Calculated properties

compound  symmetry  functional  net magnetization [μB/atom]
TiMoB2C  R3m, no. 160  DFT-PBEsol  0.0
aluminium vanadate (AlVO4)  P-1, no. 2  DFT (r2SCAN)  0.0
MgBe3Se4  P-43m, no. 215  DFT (r2SCAN)  0.0
Ca2RuC18H18Br6  P-3, no. 147  r2SCAN+rVV10  0.0
ZrGe3As4  R-3m, no. 166  DFT (r2SCAN)  0.0
BaLaTi2O5N  P1  DFT (r2SCAN)  0.0
Na3BSe3  C2/c, no. 15  hybrid DFT (HSE06)  0.0
MgTi3N  Pm-3m, no. 221  DFT (r2SCAN)  0.0